Calculated properties

When the silicon nitride wet-etch step in which aqueous F⁻ with NH₄⁺ breaks the Si-N bond of the model cluster Si(NHSiH₃)(NH₂)₂-NH₂ (3 extra explicit H2O, [preassociated etchant] = 1 M, associative mechanism) is calculated with PBE0-D3(BJ)/SMD//B3LYP-D4 (remark: this method missed its lab check; the change with temperature is unreliable; ωB97M-V's Si-N barriers are far below those from measured etch rates), the base-10 logarithm of the per-bond Eyring rate in s⁻¹ at 80 °C and a pre-associated etchant concentration of 1 mol L⁻¹ is 5.1.
We ran r2SCAN-D4/SMD//B3LYP-D4 on the aqueous cleavage of the Si-Si bond of SiH(SiH3)2-SiH3 (a cluster model of silicon) by OH⁻ (6 further explicit waters, etchant at 1 mol/L, associative path) (remark: this method missed its lab check; the change with temperature is unreliable) and found that its log10 of the Eyring rate constant per bond (s⁻¹) at 80 °C and 1 M etchant is 1.3.
When the aqueous cleavage of the B-O bond of [BF3-OSiH3]⁻ (a cluster model of borosilicate glass) by water (helped by H3PO4) (3 more waters included explicitly, 1 mol dm⁻³ etchant, proceeds directly with no adduct) is calculated with LC-ωPBE-D3(BJ)/SMD//B3LYP-D4 (remark: this method missed its lab check; the change with temperature is unreliable), the log10 of the Eyring rate constant per bond (s⁻¹) at 80 °C and 1 M etchant is -8.8 and the log10 of the Eyring rate constant per bond (s⁻¹) at 160 °C and 1 M etchant is -6.3.
When the aqueous cleavage of the Si-Si bond of SiH(OSiH3)2-SiH3 (a cluster model of silicon's native oxide) by NH2O⁻ (3 further explicit waters, etchant at 1 mol/L, associative path) is calculated with LC-ωPBE-D3(BJ)/SMD//B3LYP-D4 (remark: this method missed its lab check; the change with temperature is unreliable), the log10 of the Eyring rate constant per bond (s⁻¹) at 80 °C and 1 M etchant is 6.5.
When the reaction in water of the OH⁻ anion with the silicon nitride model compound SiF₃-N(SiH₃)₂ to break the Si–N bond (1 M etchant, 4 more waters treated explicitly, associative channel) is calculated with LC-ωPBE-D3(BJ)/SMD//B3LYP-D4 (remark: this method missed its lab check; the change with temperature is unreliable; ωB97M-V's Si-N barriers are far below those from measured etch rates), the log10 of the Eyring rate constant per bond (s⁻¹) at 80 °C and 1 M etchant is 1.5.
When Ti–O bond cleavage in Ti(OH)₃-OTi(OH)₃ (a cluster model of TiO₂) by F⁻ in aqueous solution (explicit solvation by 2 further H2O, 1 mol dm⁻³ etchant, mechanism in which the metal first coordinates the new ligand) is calculated with LC-ωPBE-D3(BJ)/SMD//B3LYP-D4 (remark: this method missed its lab check; the change with temperature is unreliable; the metal has fewer neighbors than in many solids, so may react far more easily than its film; the metal may hold too few waters; ωB97M-V's barriers on metals are below measured ones; forms with a further bridge, which can be much lower, were left out), the log10 of the Eyring rate constant per bond (s⁻¹) at 80 °C and 1 M etchant is 6.7.
When the aqueous cleavage of the Si-O bond of Si(OH)3-OB(OH)3⁻ (a cluster model of borosilicate glass) by two HF (3 further explicit waters, etchant at 1 mol/L, its parts already together, associative path) is calculated with r2SCAN-D4/SMD//B3LYP-D4 (remark: this method missed its lab check; the change with temperature is unreliable), the base-10 logarithm of the per-bond Eyring rate in s⁻¹ at 80 °C and a pre-associated etchant concentration of 1 mol L⁻¹ is 2.9.
We ran ωB97M-V/C-PCM//B3LYP-D4 on the aqueous cleavage of the Si-H bond of Si-H on the dimer of a nine-atom cage cut from Si(100) and capped with H (a cluster model of silicon) by F⁻ (1 M etchant, 3 more waters treated explicitly, associative channel) (remark: this method missed its lab check) and found that its log10 of the Eyring rate constant per bond (s⁻¹) at 25 °C and 1 M etchant is -11.2.
We ran r2SCAN-D4/SMD//B3LYP-D4 on Ti–O bond cleavage in Ti(OH)₃-OTi(OH)₃ (a cluster model of TiO₂) by OH⁻ in aqueous solution (no explicit water beyond the model, etchant concentration 1 mol·L⁻¹, hydrolysis mechanism) (remark: this method missed its lab check; the change with temperature is unreliable; the metal has fewer neighbors than in many solids, so may react far more easily than its film; the metal may hold too few waters; with so few waters the barrier may be far off; ωB97M-V's barriers on metals are below measured ones; forms with a further bridge, which can be much lower, were left out) and found that its log10 of the Eyring rate constant per bond (s⁻¹) at 80 °C and 1 M etchant is 7.6.
We ran r2SCAN-D4/SMD//B3LYP-D4 on aqueous-phase Ge–H scission of GeH₃-H by the NH₂O⁻ ion (3 more waters included explicitly, 1 mol dm⁻³ etchant, proceeds directly with no adduct) (remark: this method missed its lab check; the change with temperature is unreliable; a lower path may exist; ωB97M-V's barriers for Ge and SiGe are far above those from measured etch rates) and found that its log10 of the Eyring rate constant per bond (s⁻¹) at 80 °C and 1 M etchant is -6.3.
When Si-Si bond oxidation by H₂O₂ in water (silicon cluster model SiH(SiH₃)₂-SiH₃) (2 additional explicit water molecules, 1 M etchant, stepwise oxidation) is calculated with PBE0-D3(BJ)/SMD//B3LYP-D4 (remark: this method missed its lab check; the change with temperature is unreliable), the log10 of the Eyring rate constant per bond (s⁻¹) at 80 °C and 1 M etchant is -7.2.
We ran r2SCAN-D4/SMD//B3LYP-D4 on the aqueous cleavage of the Si-Ge bond of SiH-Ge at a corner of a ten-atom cage cut from silicon and capped with H, as on a (111) face, with Si elsewhere (a cluster model of SiGe) by F⁻ (1 M etchant, 3 more waters treated explicitly, associative channel) (remark: this method missed its lab check; the change with temperature is unreliable; ωB97M-V's barriers for Ge and SiGe are far above those from measured etch rates) and found that its log10 of the Eyring rate constant per bond (s⁻¹) at 80 °C and 1 M etchant is -1.8.
When Ge–O bond cleavage in Ge(OH)₃-OH by F⁻ in aqueous solution (1 M etchant, 3 more waters treated explicitly, associative channel) is calculated with PBE0-D3(BJ)/SMD//B3LYP-D4 (remark: this method missed its lab check; the change with temperature is unreliable), the log10 of the Eyring rate constant per bond (s⁻¹) at 80 °C and 1 M etchant is 1.4.
We ran ωB97M-V/C-PCM//B3LYP-D4 on the aqueous cleavage of the Hf-O bond of Hf(OH)3-OHf(OH)3 (a cluster model of HfO2) by H3PO4 (4 further explicit waters, etchant at 1 mol/L, a path on which the metal first binds the new group) (remark: this method missed its lab check; the change with temperature is unreliable; the metal has fewer neighbors than in many solids, so may react far more easily than its film; the metal may hold too few waters; ωB97M-V's barriers on metals are below measured ones; forms with a further bridge, which can be much lower, were left out) and found that its log10 of the Eyring rate constant per bond (s⁻¹) at 80 °C and 1 M etchant is 4.1 and its log10 of the Eyring rate constant per bond (s⁻¹) at 160 °C and 1 M etchant is 5.8.
We ran r2SCAN-D4/SMD//B3LYP-D4 on H₃PO₄-mediated Si–N bond scission in the SiCN model cluster Si(OH)₃-N(CH₃)SiH₃ in water (1 M etchant, 3 more waters treated explicitly, associative channel) (remark: this method missed its lab check; the change with temperature is unreliable; ωB97M-V's Si-N barriers are far below those from measured etch rates) and found that its log10 of the Eyring rate constant per bond (s⁻¹) at 80 °C and 1 M etchant is 7.1 and its log10 of the Eyring rate constant per bond (s⁻¹) at 160 °C and 1 M etchant is 6.0.
We ran ωB97M-V/C-PCM//B3LYP-D4 on the aqueous cleavage of the Ge-O bond of GeH2(GeH3)-OH (a cluster model of germanium) by F⁻ (3 further explicit waters, etchant at 1 mol/L, associative path) (remark: this method missed its lab check; the change with temperature is unreliable; rough, as its top isn't a saddle) and found that its log10 of the Eyring rate constant per bond (s⁻¹) at 80 °C and 1 M etchant is -2.4.
We ran ωB97M-V/C-PCM//B3LYP-D4 on W–O bond cleavage in WO₂(OH)-OWO₂OH (a cluster model of WO₃) by H₂PO₄⁻ in aqueous solution (explicit solvation by 3 further H2O, 1 mol dm⁻³ etchant, mechanism in which the metal first coordinates the new ligand) (remark: this method missed its lab check; the change with temperature is unreliable; the metal has fewer neighbors than in many solids, so may react far more easily than its film; the metal may hold too few waters; ωB97M-V's barriers on metals are below measured ones; forms with a further bridge, which can be much lower, were left out) and found that its log10 of the Eyring rate constant per bond (s⁻¹) at 80 °C and 1 M etchant is 8.2 and its log10 of the Eyring rate constant per bond (s⁻¹) at 160 °C and 1 M etchant is 9.2.
When HF-mediated Sn–O bond scission in the SnO₂ model cluster Sn(OH)F₂-OSn(OH)₃ in water (explicit solvation by 3 further H2O, 1 mol dm⁻³ etchant, mechanism in which the metal first coordinates the new ligand) is calculated with r2SCAN-D4/SMD//B3LYP-D4 (remark: this method missed its lab check; the change with temperature is unreliable; the metal has fewer neighbors than in many solids, so may react far more easily than its film; the metal may hold too few waters; ωB97M-V's barriers on metals are below measured ones; forms with a further bridge, which can be much lower, were left out), the log10 of the Eyring rate constant per bond (s⁻¹) at 80 °C and 1 M etchant is 3.1.
When the aqueous cleavage of the B-O bond of B(OH)2-OSi(OH)3 (a cluster model of borosilicate glass) by OH⁻ (6 further explicit waters, etchant at 1 mol/L, associative path) is calculated with r2SCAN-D4/SMD//B3LYP-D4 (remark: this method missed its lab check; the change with temperature is unreliable), the log10 of the Eyring rate constant per bond (s⁻¹) at 80 °C and 1 M etchant is 7.2.
We ran PBE0-D3(BJ)/SMD//B3LYP-D4 on the aqueous cleavage of the Sc-O bond of Sc(OH)2(H2O)-OSi(OH)3 (a cluster model of a silicate of Sc) by HF (3 further explicit waters, etchant at 1 mol/L, a path on which the metal first binds the new group) (remark: this method missed its lab check; the change with temperature is unreliable; the metal has fewer neighbors than in many solids, so may react far more easily than its film; the metal may hold too few waters; ωB97M-V's barriers on metals are below measured ones; forms with a further bridge, which can be much lower, were left out) and found that its log10 of the Eyring rate constant per bond (s⁻¹) at 80 °C and 1 M etchant is 4.9.
When hydrolysis of Ge(OH)₃–SiH₃ (a cluster mimicking SiGe) at the Ge–Si bond promoted by NH₃(aq) (1 M etchant, 3 more waters treated explicitly, associative channel) is calculated with PBE0-D3(BJ)/SMD//B3LYP-D4 (remark: this method missed its lab check; the change with temperature is unreliable; ωB97M-V's barriers for Ge and SiGe are far above those from measured etch rates), the log10 of the Eyring rate constant per bond (s⁻¹) at 80 °C and 1 M etchant is -5.7.
We ran LC-ωPBE-D3(BJ)/SMD//B3LYP-D4 on the aqueous cleavage of the Si-O bond of SiF3-OHf(OH)3 (a cluster model of a silicate of Hf) by HF (3 further explicit waters, etchant at 1 mol/L, associative path) (remark: this method missed its lab check; the change with temperature is unreliable; the metal has fewer neighbors than in many solids, so may react far more easily than its film; the metal may hold too few waters; forms with a further bridge, which can be much lower, were left out) and found that its log10 of the Eyring rate constant per bond (s⁻¹) at 80 °C and 1 M etchant is 6.9.
We ran LC-ωPBE-D3(BJ)/SMD//B3LYP-D4 on the aqueous oxidation of the Si-Sb bond of SiH2(OH)-SbH2 (a cluster model of antimony-doped silicon) by H2O2 with NH3 (3 further explicit waters, etchant at 1 mol/L, its parts already together, multistep oxidation) (remark: this method missed its lab check; the change with temperature is unreliable) and found that its base-10 logarithm of the per-bond Eyring rate in s⁻¹ at 80 °C and a pre-associated etchant concentration of 1 mol L⁻¹ is 3.9.
When the aqueous cleavage of the Ge-O bond of Ge(OGeH3)2(OH)-OGeH3 (a cluster model of GeO2) by OH⁻ (3 further explicit waters, etchant at 1 mol/L, associative path) is calculated with ωB97M-V/C-PCM//B3LYP-D4 (remark: this method missed its lab check; the change with temperature is unreliable), the log10 of the Eyring rate constant per bond (s⁻¹) at 80 °C and 1 M etchant is 7.6.
When the aqueous cleavage of the Si-O bond of Si(OH)3-OCH3 (a cluster model of deposited SiO2) by water (helped by H3PO4) (1 M etchant, 3 more waters treated explicitly, associative channel) is calculated with LC-ωPBE-D3(BJ)/SMD//B3LYP-D4 (remark: this method missed its lab check; the change with temperature is unreliable), the log10 of the Eyring rate constant per bond (s⁻¹) at 80 °C and 1 M etchant is 0.8 and the log10 of the Eyring rate constant per bond (s⁻¹) at 160 °C and 1 M etchant is 0.9.
When the Ge-H bond of GeH₃-H broken by aqueous OH⁻ in the presence of N(CH₃)₄⁺ (3 extra explicit H2O, [preassociated etchant] = 1 M, associative mechanism) is calculated with LC-ωPBE-D3(BJ)/SMD//B3LYP-D4 (remark: this method missed its lab check; the change with temperature is unreliable; rough, as its top isn't a saddle; ωB97M-V's barriers for Ge and SiGe are far above those from measured etch rates), the base-10 logarithm of the per-bond Eyring rate in s⁻¹ at 80 °C and a pre-associated etchant concentration of 1 mol L⁻¹ is -5.9.
We ran ωB97M-V/C-PCM//B3LYP-D4 on the aqueous cleavage of the Si-O bond of Si(OH)₃-OB(OH)₂ (a cluster model of borosilicate glass) by OH⁻ with N(CH₃)₄⁺ (3 extra explicit H2O, [preassociated etchant] = 1 M, associative mechanism) (remark: this method missed its lab check; the change with temperature is unreliable) and found that its base-10 logarithm of the per-bond Eyring rate in s⁻¹ at 80 °C and a pre-associated etchant concentration of 1 mol L⁻¹ is 4.9.
We ran PBE0-D3(BJ)/SMD//B3LYP-D4 on the aqueous cleavage of the W-O bond of WO2(OH)-OWO2OH (a cluster model of WO3) by HBr (3 further explicit waters, etchant at 1 mol/L, its parts already together, a path on which the metal first binds the new group) (remark: this method missed its lab check; the change with temperature is unreliable; the metal has fewer neighbors than in many solids, so may react far more easily than its film; the metal may hold too few waters; ωB97M-V's barriers on metals are below measured ones; forms with a further bridge, which can be much lower, were left out) and found that its base-10 logarithm of the per-bond Eyring rate in s⁻¹ at 80 °C and a pre-associated etchant concentration of 1 mol L⁻¹ is 5.4.
When the cleavage of the Zr-O bond in Zr(OH)₃-OSi(OH)₃ (a model cluster for Zr silicate) by aqueous H₃PO₄ (explicit solvation by 3 further H2O, 1 mol dm⁻³ etchant, mechanism in which the metal first coordinates the new ligand) is calculated with ωB97M-V/SMD//B3LYP-D4 (remark: this method missed its lab check; the change with temperature is unreliable; the metal has fewer neighbors than in many solids, so may react far more easily than its film; the metal may hold too few waters; ωB97M-V's barriers on metals are below measured ones; forms with a further bridge, which can be much lower, were left out), the log10 of the Eyring rate constant per bond (s⁻¹) at 80 °C and 1 M etchant is 5.8 and the log10 of the Eyring rate constant per bond (s⁻¹) at 160 °C and 1 M etchant is 7.1.
When Si–Ge bond cleavage in SiH₂(GeH₃)-GeH₃ (a cluster model of SiGe) by OH⁻ in aqueous solution (1 extra explicit H2O, 1 M etchant, associative mechanism) is calculated with DLPNO-CCSD(T)/CBS//B3LYP-D4 plus ωB97M-V/SMD solvation (remark: this method missed its lab check; the change with temperature is unreliable; with so few waters the barrier may be far off; ωB97M-V's barriers for Ge and SiGe are far above those from measured etch rates), the log10 of the Eyring rate constant per bond (s⁻¹) at 80 °C and 1 M etchant is 5.1.
We ran r2SCAN-D4/SMD//B3LYP-D4 on the aqueous cleavage of the Si-C bond of SiF3-CH2CH2SiH3 (a cluster model of SiC or SiCO) by HF2⁻ (3 further explicit waters, etchant at 1 mol/L, associative path) (remark: this method missed its lab check; the change with temperature is unreliable; B3LYP-D4 and ωB97M-V disagree, so the saddle may be misplaced) and found that its log10 of the Eyring rate constant per bond (s⁻¹) at 80 °C and 1 M etchant is -2.2.
When Si-O scission by HF with HCl (aqueous, SiO₂ modeled as the cluster Si(OSiH₃)₂(OH)-OH) (3 extra explicit H2O, [preassociated etchant] = 1 M, associative mechanism) is calculated with LC-ωPBE-D3(BJ)/SMD//B3LYP-D4 (remark: this method missed its lab check; the change with temperature is unreliable), the base-10 logarithm of the per-bond Eyring rate in s⁻¹ at 80 °C and a pre-associated etchant concentration of 1 mol L⁻¹ is 1.9.